Simulation summary

H_i in a-In-Ga-Zn-O (In:Ga:Zn = 3:2:1), averaged over O sites coordinated by 3 Ga by DFT (r2SCAN) (remark: a learned potential made the glass; not checked against measurements) → energy relative to the average O site, charge +1 0.27 eV
O-vacancy defect in a-In-Ga-Zn-O of metal composition In:Ga:Zn = 1:1:2 (atomic), mean for O sites with a first coordination shell of 1 In, 1 Ga and 1 Zn by DFT (r2SCAN) (remark: a learned potential made the glass; not checked against measurements) → energy relative to the average O site, charge +2 0.01 eV
H_i in a-In-Ga-Zn-O (In:Ga:Zn = 5:1:3), mean for O sites with a first coordination shell of 1 In, 1 Ga and 2 Zn by DFT (r2SCAN) (remark: a learned potential made the glass; not checked against measurements) → energy relative to the average O site, charge +1 0.13 eV
interstitial H in amorphous In-Ga-Zn oxide (In:Ga:Zn = 2:1:3), mean over O sites bonded to 1 In + 2 Ga + 1 Zn by DFT (r2SCAN) (remark: a learned potential made the glass; not checked against measurements) → energy relative to the average O site, charge +1 0.54 eV
O-site vacancy in the amorphous phase of InGaZnO4, averaged over the O sites of 3 In + 1 Zn type by DFT (r2SCAN) (remark: a learned potential made the glass; not checked against measurements) → energy relative to the average O site, charge +2 0.19 eV
O-vacancy defect in a-In-Ga-Zn-O of metal composition In:Ga:Zn = 5:1:6 (atomic), averaged over the O sites of 1 Ga + 3 Zn type by DFT (r2SCAN) (remark: a learned potential made the glass; not checked against measurements) → energy relative to the average O site, charge +2 0.60 eV
O-vacancy defect in a-In-Ga-Zn-O of metal composition In:Ga:Zn = 1:3:2 (atomic), mean for O sites with a first coordination shell of 1 In, 1 Ga and 2 Zn by DFT (r2SCAN) (remark: a learned potential made the glass; not checked against measurements) → energy relative to the average O site, charge +2 0.04 eV
an O vacancy in amorphous In-Ga-Zn oxide (In:Ga:Zn = 1:1:4), mean over O sites bonded to 1 In + 1 Ga + 2 Zn by DFT (r2SCAN) (remark: a learned potential made the glass; not checked against measurements) → energy relative to the average O site, charge +2 0.08 eV
an O vacancy in amorphous In-Zn oxide (In:Zn = 1:2), mean over O sites bonded to 4 Zn by DFT (r2SCAN) (remark: a learned potential made the glass; not checked against measurements) → energy relative to the average O site, charge +2 0.20 eV
H_i in a-In-Ga-Zn-O (In:Ga:Zn = 1:2:1), averaged over the O sites of 1 Ga + 3 Zn type by DFT (r2SCAN) (remark: a learned potential made the glass; not checked against measurements) → energy relative to the average O site, charge +1 0.03 eV
interstitial H in amorphous In-Ga-O with an In/Ga atomic ratio of 1/1, averaged over the O sites of 3 In + 1 Ga type by DFT (r2SCAN) (remark: a learned potential made the glass; not checked against measurements) → energy relative to the average O site, charge +1 0.20 eV
interstitial H in amorphous In-Ga-Zn oxide (In:Ga:Zn = 1:4:1), mean over O sites bonded to 4 Ga by DFT (r2SCAN) (remark: a learned potential made the glass; not checked against measurements) → energy relative to the average O site, charge +1 0.23 eV
interstitial H in amorphous In-Zn-O with an In/Zn atomic ratio of 2/1, averaged over the O sites of 1 In + 3 Zn type by DFT (r2SCAN) (remark: a learned potential made the glass; not checked against measurements) → energy relative to the average O site, charge +1 -0.09 eV
interstitial H in amorphous In-Zn-O with an In/Zn atomic ratio of 5/1, averaged over O sites coordinated by 4 In by DFT (r2SCAN) (remark: a learned potential made the glass; not checked against measurements) → energy relative to the average O site, charge +1 0.16 eV
O-vacancy defect in a-In-Ga-Zn-O of metal composition In:Ga:Zn = 2:1:2 (atomic), averaged over the O sites of 3 In + 1 Zn type by DFT (r2SCAN) (remark: a learned potential made the glass; not checked against measurements) → energy relative to the average O site, charge +2 0.04 eV
H_i in a-In-Ga-Zn-O (In:Ga:Zn = 2:2:1), averaged over O sites coordinated by 4 In by DFT (r2SCAN) (remark: a learned potential made the glass; not checked against measurements) → energy relative to the average O site, charge +1 0.22 eV
an O vacancy in amorphous Ga-Zn oxide (Ga:Zn = 1:5), mean over O sites bonded to 2 Ga + 1 Zn by DFT (r2SCAN) (remark: a learned potential made the glass; not checked against measurements) → energy relative to the average O site, charge +2 0.51 eV
interstitial H in amorphous In-Zn-O with an In/Zn atomic ratio of 1/3, averaged over O sites coordinated by 3 Zn by DFT (r2SCAN) (remark: a learned potential made the glass; not checked against measurements) → energy relative to the average O site, charge +1 -0.36 eV
H_i in a-In-Ga-Zn-O (In:Ga:Zn = 4:1:1), averaged over the O sites of 2 In + 2 Ga type by DFT (r2SCAN) (remark: a learned potential made the glass; not checked against measurements) → energy relative to the average O site, charge +1 0.34 eV
O-vacancy defect in a-In-Ga-Zn-O of metal composition In:Ga:Zn = 10:1:1 (atomic), averaged over the O sites of 2 In + 1 Ga type by DFT (r2SCAN) (remark: a learned potential made the glass; not checked against measurements) → energy relative to the average O site, charge +2 0.07 eV
H_i in a-In-Ga-Zn-O (In:Ga:Zn = 3:1:2), averaged over the O sites of 2 In + 1 Zn type by DFT (r2SCAN) (remark: a learned potential made the glass; not checked against measurements) → energy relative to the average O site, charge +1 -0.30 eV